Simulation summary

pristine (111) facet of Rh, ordered monolayer of the alcohol C8H18O (R-OH → RO* + ½ H2, R = octyl) | rev-vdW-DF2 (remark: this kind of calculation missed its lab check) | energetically most favorable coverage on a per-molecule basis (out of 4.02, 4.6 and 5.36) 4.02 molecules/nm²
pristine (110) facet of Ta, ordered monolayer of the amine C8H19N (R-NH2 → RNH2*, R = octyl) | optB88-vdW on rev-vdW-DF2 geometries (remark: this kind of calculation missed its lab check) | energetically most favorable coverage on a per-molecule basis (out of 3.72, 4.35 and 5.21) 3.72 molecules/nm²